First-principles data

vdW-DF-cx run on orthorhombic TaWMo2 (Imm2) finished: calculated energy band gap = 0.0 eV
HSE12 run on rhombohedral CoSi (R-3m) finished: calculated energy band gap = 0.0 eV
sX-LDA run on Sr3AsBi (Pmmn) finished: calculated energy band gap = 0.8 eV
PBEsol run on tetragonal Ni2AgCuIn8(110) slab (P422), t_film = 9.3 Å finished: calculated energy band gap = 0.0 eV
LDA run on monoclinic ZrSn2PtSe8 (C2), 2D sheet, 1L finished: calculated energy band gap = 0.7 eV
PBEsol run on monoclinic Zn5In2Te4Se4 (C2) finished: calculated energy band gap = 0.5 eV
HSE06 run on TiPdIn (P-62m), (10-10) surface, 4.4 Å film finished: calculated energy band gap = 0.0 eV
PBEsol run on Ga4N2PAs (Cm), (010) surface, 7.1 Å film finished: calculated energy band gap = 0.8 eV
r2SCAN run on monoclinic Ti2V6C4AsP3 (Cm) finished: calculated energy band gap = 0.0 eV
DD-PBE0 run on Cs3Rb2AuBi2 (R-3m) finished: calculated energy band gap = 0.9 eV
evGW0@r²SCAN run on Li9BiSb2 (Immm) finished: calculated energy band gap = 1.3 eV
HSE06 run on tetragonal AuAg8(100) slab (I4/mmm), t_film = 8.6 Å finished: calculated energy band gap = 0.0 eV
HSE06 run on orthorhombic ordered BaSe0.8Te0.2 (Immm) finished: calculated energy band gap = 2.6 eV
HSE06 run on monoclinic Li2Hf3ZrN6 (Cm) finished: calculated energy band gap = 2.9 eV
PBEsol+DMFT run on trigonal NiCu2(10-11) slab (P-3m1), t_film = 10.2 Å finished: calculated energy band gap = 0.0 eV
HISS run on CaNi2Ga2, (100) film, about 8 Å thick finished: calculated energy band gap = 0.0 eV
optB88-vdW run on monoclinic ordered HfS1.5Se0.5 (Pm), 2D sheet, 3 ML finished: calculated energy band gap = 0.9 eV
HISS run on MgY2Sc (P4mm), (110) surface, 12.4 Å film finished: calculated energy band gap = 0.0 eV
OFR2 run on Ru2RhPt (P4mm) finished: calculated energy band gap = 0.0 eV
HSE12s run on monoclinic WSnS2Te2 (Cm), 2D sheet, 3 ML finished: calculated energy band gap = 0.0 eV
r2SCAN run on orthorhombic GeS2(100) slab (Fdd2), t_film = 6.4 Å finished: calculated energy band gap = 1.6 eV; vs lab value: bulk GeS2 (phase not stated): band gap 3.4 eV
HSE12s run on Ir4Co (I4/m), (110) surface, 8.4 Å film finished: calculated energy band gap = 0.0 eV
r²SCAN+D3(BJ) run on orthorhombic CdHg3S2Se2 (Amm2) finished: calculated energy band gap = 0.0 eV
r²SCAN+rVV10 run on orthorhombic AgCoF4(010) slab (Cmmm), t_film = 7.2 Å (remark: not the ground state) finished: calculated energy band gap = 0.7 eV
HSE06 run on rhombohedral La2Rh(11-20) slab (R-3m), t_film = 8.5 Å finished: calculated energy band gap = 0.0 eV
MS-PBEl run on hexagonal LaRhGa (P-62m) finished: calculated energy band gap = 0.0 eV
HSE06 run on MgNiSn2 (Cmmm), (100) surface, 9.2 Å film finished: calculated energy band gap = 0.0 eV
LDA run on cubic PdAsS (P213) finished: calculated energy band gap = 0.0 eV
HSE06+D3(BJ) run on orthorhombic LaTe2S (Cmcm), 2D sheet, 1L finished: calculated energy band gap = 0.0 eV
MVS run on CuTa2O6 (P-1) (remark: doubtful: the cells may differ in a second way, such as a distortion that only some of them made, so their differences needn't come from the stated change) finished: calculated energy band gap = 1.2 eV; vs lab value: CuTa2O6 (phase not stated): band gap 2.4 eV (approximate)
HSE06 run on triclinic Ti5Mo(001) slab (P-1), t_film = 6.6 Å finished: calculated energy band gap = 0.0 eV
HSE06 run on ScCuOS (R-3m), (11-20) surface, 5.4 Å film finished: calculated energy band gap = 1.9 eV